First-principles data

[PET-OMat-S (machine-learned potential)] HfV4Mo3 in P4/mmm, no. 123: volume = 15 Å³ per atom
[SevenNet-0 (machine-learned potential)] plumbous oxide (PbO) in P4_2/mnm, no. 136 (remark: without LO-TO splitting): highest zone-center phonon = 283 cm⁻¹
[MS1] CsAg2Cl3 in Immm: formation energy = -1.0 eV per atom
[mBJ] CaHg2Zn2S5 in R3m: electron effective mass = 0.28 electron masses